{"formula": "TiN(111) with a complete NH monolayer at the would-be N positions", "case": "surface N atom (bonded to 3 Ti, and to Si of the adsorbate; 0.1 Å above the adsorbate-free surface's top heavy atom) beside the adsorbed product of the step N-H* + SiMe3(NMe2) → N-SiMe3* + HNMe2, adsorbed at an areal density of 1.08/nm²", "xc": "PBEsol ΔSCF on r²SCAN+rVV10 geometries", "remark": "its lab check passed, but had no case like this; an idealized termination; the product may have lower forms", "N 1s core-level binding energy (CLBE, Fermi-level reference, aligned to one measured peak) [eV]": 396.56, "binding energy offset of the nitrogen 1s photoemission peak from the substrate's own peak [eV]": -0.87}